Calculated properties

HSE06 predicts that an iron atom occupying a tin lattice site in 1T-tin disulfide (remark: further charges may be stable) has a (4+/0) defect level above the top of the valence band of 0.75 eV, a (4+/0) defect level below the bottom of the conduction band of 1.57 eV, a (0/1−) defect level above the top of the valence band of 1.44 eV and a (0/1−) defect level below the bottom of the conduction band of 0.88 eV.